{"formula": "missing O atom near the interface of an Al2O3 film on GaN(0001)", "case": "Al2O3/GaN interface #1 (Ga-polar, (0001)), 2.7 Å on the amorphous Al2O3 side, bonded to 3 Al", "xc": "HSE06 hybrid DFT", "remark": "one site in one model; a metastable level; a nearby site is lower; a lower state of another sort isn't counted; the carrier is trapped on other atoms nearby; not converged with the cell's size; this method missed its lab check", "E(+1/0) − EV, with EV of GaN [eV]": 2.88, "EC − Et (+1/0, GaN) [eV]": 0.33, "thermodynamic charge-state transition energy (+1/0) measured from the valence band top of amorphous Al2O3 [eV]": 3.58, "energy from the +1/0 transition level up to the amorphous Al2O3 CBM [eV]": 1.85}
{"formula": "missing O atom near the interface of a SiO2 film on GaN(1-100)", "case": "a-SiO2 side, 4.3 Å from interface 2, site with 2 Si nearest neighbors", "xc": "TASK", "remark": "one site in one model; a metastable level in HSE06; not converged with the cell's size; the same calculation in HSE06 missed its lab check", "E(+2/+1) − EV, with EV of GaN [eV]": 2.25}